Formula  Space group  Case  Theory  Remark  Result
Hf3P2S3  P-62m, #189  +3.6% [11-20] uniaxial strain, lateral dimensions fixed  PBEsol  doubtful  E_strain 17.49 meV per atom
BST50  Amm2, #38  ε_biax = -2.4% in the (001) plane  rigid-ion Morse (force field)  doubtful  E_strain 16.53 meV per atom; average in-plane normal stress (+ tensile, − compressive) -9.196 GPa